HSE06+D3 run on C8H6Se2 in P2_1/c finished: average distance from the Se site to its 2 nearest neighbors = 1.862 Å
r2SCAN+D3(BJ) run on C18H10Se2 in P2_1/c finished: average distance from the Se site to its 2 nearest neighbors = 1.887 Å
HSE06+D3 run on C6H9BrN2Se2 in C2/c finished: average distance from the Se site to its 2 nearest neighbors = 1.884 Å
r2SCAN+D3(BJ) run on C18H16Se2 in P2_1/c finished: average distance from the Se site to its 2 nearest neighbors = 1.884 Å